formula	case	functional	remark	mean nearest-neighbor distance of In [Å]	displacement of In from the lattice site [Å]	mean nearest-neighbor distance of the replaced atom in the undoped host [Å]
ZnSe (F-43m) with In on 1.56% of the Zn sites (3.4×10²⁰ cm⁻³)	periodic array of neutral dopants, at the undoped r2SCAN lattice, site symmetry -43m	r2SCAN	not checked against measurements	2.636	0.00	2.454